Crystal  Symmetry  System  Theory  r²SCAN adsorption energy of H [eV]  r²SCAN adsorption energy of S [eV]  E_ads(H) − E_ads(S) (r2SCAN) [eV]
Pd5Cd  C2/m  (001) surface, slab: large  r²SCAN  -0.43  -0.91  0.48